DFT results

The (100) surface of NiCu2Al (I-4m2) (5.4 Å film) was studied in r²SCAN+rVV10, where its E_surf equals 2.19 J m-2.